Task: estimate the r²SCAN result for Ga-site Al in Ga2Ti6P [P-62m] (1 in 6).
Answer: electronic density of states near the Fermi level (within about 0.4 eV) 0.864 states/eV per atom

Q: What does GGA-PBEsol give for Cr-site Ru in Ir3Cr [Pm-3m] (1 in 8)?
A: The electronic density of states near the Fermi level (within about 0.4 eV) is 0.797 states/eV per atom, the spin polarization around the Fermi energy is 24.43 % and the maximum local spin moment is 1.781 Bohr magnetons.

Q: What does r²SCAN give for Ag2Sb2SeS5 [Cm]?
A: The electronic density of states near the Fermi level (within about 0.4 eV) is 0.396 states/eV per atom and the mixing enthalpy with respect to C2/m AgSbSe3 and C2/m AgSbS3 is 5.778 meV/atom.

Task: estimate the r2SCAN+D3(BJ)-ATM result for a neutral Rh-on-Ge antisite defect in RhRuSr2Ge2 [P-4m2] (24-atom cell).
Answer: electronic density of states near the Fermi level (within about 0.4 eV) 0.489 states/eV per atom

Task: estimate the optB88-vdW result for Ta-site Sr (site 1 of 2) in 6R-tantalum(IV) selenide [R3m] (1 in 8).
Answer: electronic density of states near the Fermi level (within about 0.4 eV) 0.494 states/eV per atom

Task: estimate the r²SCAN result for Hf4NiSn [P4/mcc].
Answer: electronic density of states near the Fermi level (within about 0.4 eV) 0.967 states/eV per atom

Q: What does r²SCAN give for Sc-site In in Sc2BaS3 [P-3m1] (1 in 8)?
A: The electronic density of states near the Fermi level (within about 0.4 eV) is 0.428 states/eV per atom.

Q: What does r²SCAN give for a neutral Nb vacancy (site 4 of 5) in Nb10Mo [C2/m] (33-atom cell)?
A: The electronic density of states near the Fermi level (within about 0.4 eV) is 1.226 states/eV per atom.

Task: estimate the WC result for a neutral As-on-Mn antisite defect in MnZnAsO [P4/nmm] (32-atom cell).
Answer: electronic density of states near the Fermi level (within about 0.4 eV) 0.324 states/eV per atom, spin polarization around the Fermi energy 11.41 %, net μ_spin per cell 5.377 Bohr magnetons and maximum local spin moment 4.146 Bohr magnetons

Q: What does MS-B86bl give for Al3PtCa2 [R-3m]?
A: The electronic density of states near the Fermi level (within about 0.4 eV) is 0.442 states/eV per atom.

Task: estimate the HSE result for Hf3ZrN2 [P-3m1].
Answer: electronic density of states near the Fermi level (within about 0.4 eV) 0.479 states/eV per atom

Task: estimate the HSE06+D3(BJ) result for a neutral Ta-on-Nb antisite (site 2 of 2) in TaNb2WS8 [R3m] (36-atom cell).
Answer: electronic density of states near the Fermi level (within about 0.4 eV) 0.437 states/eV per atom